Simulation summary

Within GGA-PBE, a two-dimensional crystal of TiSTe (+3% uniaxial strain along a shortest lattice vector, other dimensions held) (remark: doubtful) is found to have an average DOS within approximately ±0.2 eV of the Fermi level of 0.303 states/eV per atom. Within PW91, CdIr3N (space group Pm-3m) is found to have an average DOS within approximately ±0.2 eV of the Fermi level of 0.848 states/eV per atom. RhIrO4 (space group Cmmm) (+1.6% uniaxial strain along [001]) was studied in LDA, where its average DOS within approximately ±0.2 eV of the Fermi level equals 0.510 states/eV per atom. Within GGA-PBEsol, LaCrO2S (space group P4/mmm) (remark: not the ground state) is found to have an average DOS within approximately ±0.2 eV of the Fermi level of 0.381 states/eV per atom, a spin polarization near the Fermi level of 89.85 % and a largest local magnetic moment (spin contribution) of 2.649 Bohr magnetons.